tetragonal Li8Mg4Hg3ZnP8 [P-4] by HSE06, on the structure from r²SCAN -> ε∞ (HSE06) 8.43
trirutile Ta2VO6 by HSE06, on the structure from r²SCAN+U -> ε∞ (HSE06) 5.55
trigonal In2AlF9 [P321] by HSE06, on the structure from r²SCAN -> ε∞ (HSE06) 1.93
tetragonal LiSiC2 [I-4m2] by HSE06, on the structure from r²SCAN -> ε∞ (HSE06) 3.86
monoclinic LiSr2InB4O10 [P21/c] by HSE06, on the structure from r²SCAN -> ε∞ (HSE06) 2.84
trigonal silicon diiodide [P-3m1] by HSE06, on the structure from r²SCAN+rVV10 -> ε∞ (HSE06) 7.83
Li3Ti4PdPt3In3Sn [Cm] by HSE06, on the structure from r²SCAN+rVV10 -> ε∞ (HSE06) 19.10
triclinic HgTi2O5 [P-1] by HSE06, on the structure from r²SCANh -> ε∞ (HSE06) 4.83